{"formula": "NiCdRb₂F₆", "sg": "Fm3̄m", "case": "Cu on the Ni site, 1 in 4", "xc": "DFT-PBEsol", "remark": "not the ground state; doubtful: the run may have ended in a false, metastable or unconverged electronic or spin state", "calculated max. energy gap near EF [eV]": 0.892, "calculated energy gap between occupied and unoccupied states [eV]": 0.000}
{"formula": "Rb₂GeCl₄Br₂", "sg": "I4/mmm", "case": "neutral Rb vacancy, 36-atom cell", "xc": "hybrid DFT (HSE06)", "calculated max. energy gap near EF [eV]": 2.631, "calculated energy gap between occupied and unoccupied states [eV]": 0.000}
{"formula": "magnesium tetraboride", "sg": "Pnma", "case": "Lu on the Mg site, 1 in 8", "xc": "hybrid DFT (HSE06)", "calculated max. energy gap near EF [eV]": 0.273, "calculated energy gap between occupied and unoccupied states [eV]": 0.000}
{"formula": "Zn₂SrO₃", "sg": "Immm", "xc": "hybrid DFT (HSE06)", "calculated max. energy gap near EF [eV]": 2.977, "calculated energy gap between occupied and unoccupied states [eV]": 2.977}
{"formula": "Zr₃HfS₈", "case": "nanosheet", "xc": "hybrid DFT (HSE06)", "calculated max. energy gap near EF [eV]": 2.013, "calculated energy gap between occupied and unoccupied states [eV]": 2.013}
{"formula": "SnGe4O9", "sg": "C2", "xc": "DD-r2SCANH", "calculated max. energy gap near EF [eV]": 5.573, "calculated energy gap between occupied and unoccupied states [eV]": 5.573}
{"formula": "zinc silicate", "sg": "P3̄m1", "experiment": "Zn2SiO4 (willemite, R-3): band gap = 5.4 eV", "xc": "hybrid DFT (HSE06)", "calculated max. energy gap near EF [eV]": 4.314, "calculated energy gap between occupied and unoccupied states [eV]": 4.314}
{"formula": "InYI₆", "case": "neutral Y-on-In antisite in a sheet, 32-atom cell", "xc": "HSE12s", "calculated max. energy gap near EF [eV]": 2.850, "calculated energy gap between occupied and unoccupied states [eV]": 2.850}
{"formula": "pyrochlore erbium stannate", "xc": "hybrid DFT (HSE06)", "calculated max. energy gap near EF [eV]": 4.449, "calculated energy gap between occupied and unoccupied states [eV]": 4.449, "largest atomic spin magnetic moment [μ_B]": 2.954}
{"formula": "AgZn2AlO4", "sg": "I-42m", "xc": "hybrid DFT (HSE06)", "calculated max. energy gap near EF [eV]": 1.917, "calculated energy gap between occupied and unoccupied states [eV]": 1.917}
{"formula": "MnSc₂S₄", "sg": "Fd3̄m", "case": "neutral Sc vacancy, 28-atom cell", "xc": "B1WC", "remark": "not the ground state", "calculated max. energy gap near EF [eV]": 1.078, "calculated energy gap between occupied and unoccupied states [eV]": 0.000, "total magnetic moment per cell [μ_B]": 17, "largest atomic spin magnetic moment [μ_B]": 4.339}
{"formula": "RuCs₄O₄", "sg": "I4/m", "case": "N on the O site, 1 in 16", "xc": "DFT (r2SCAN)", "remark": "not the ground state", "calculated max. energy gap near EF [eV]": 0.664, "calculated energy gap between occupied and unoccupied states [eV]": 0.664}